Calculated properties

| Crystal | Symmetry | Case | Method | Remark | Result |
|---|---|---|---|---|---|
| NiIrCu6 | P4/mmm | -1% biaxial strain in the (001) plane | GGA-PBEsol | - | DOS within ~0.2 eV of E_F 0.751 states/eV per atom; energy relative to the unstrained structure 0.837 meV atom⁻¹; mean in-plane normal stress in the tension-positive convention -0.993 GPa |
| uranium gold arsenide UAuAs2 | P4/nmm | - | optB88-vdW | - | DOS within ~0.2 eV of E_F 1.494 states/eV per atom; spin polarization ratio near the Fermi energy 72.15 %; largest local spin magnetic moment μ_spin 1.947 μB |
| yttrium tin nitride Y2SnN | P63/mmc | - | HSE | - | DOS within ~0.2 eV of E_F 0.246 states/eV per atom |
| Sr2IrPtSi2 | P-4m2 | +5.4% shear strain between [100] and [001] | GGA-PBEsol | - | DOS within ~0.2 eV of E_F 0.325 states/eV per atom; energy relative to the unstrained structure 6.495 meV atom⁻¹; shear stress component 1.729 GPa |
| Bi2Te3-type In2Te3 | R-3m | - | r2SCAN+D3(BJ) | - | DOS within ~0.2 eV of E_F 0.226 states/eV per atom |
| Ti5Mo4 intermetallic | P-3m1 | - | r2SCAN+SOC | - | DOS within ~0.2 eV of E_F 1.090 states/eV per atom |
| lanthanum zirconium nitride LaZrN2 | R-3m | (0001)-plane biaxial strain: +0.75% | rev-vdW-DF2 | - | DOS within ~0.2 eV of E_F 0.273 states/eV per atom; average Fermi velocity 7.289 10⁵ m/s; energy relative to the unstrained structure 1.490 meV atom⁻¹; mean in-plane normal stress in the tension-positive convention 2.284 GPa |
| Hf2VS6 | R-3 | at 2 GPa | OFR2 | doubtful | DOS within ~0.2 eV of E_F 0.397 states/eV per atom |